First-principles data

With r2SCAN on HSE06 geometries, we obtain for Fe on the Al site in sapphire (aluminum(III) oxide) (charge +2, spin 3/2, about C3 symmetry, nucleus: Al with 6 O at 1.82 to 2.03 Å, 2.84 Å from the atom with the most spin, mean of 3 alike) (remark: the isotropic part lacks core polarization) a ²⁷Al isotropic hyperfine coupling constant of 2.91 MHz and an axial part b of the aluminum-27 hyperfine interaction (A∥ = A_iso + 2b) of 1.06 MHz.